Computed values

compound; symmetry; system; method; E_CBM − E_peak for the first S K-edge XANES peak (BSE) [eV]; linear dichroism at the S 1s absorption edge [Mb]
monoclinic SnHgCu2SeS3; Cm; element: S; BSE on r2SCAN; -0.8; 0.40
Cu2MgSiSe2S2; Pmn21; element: S; BSE on r2SCAN; -0.8; 0.15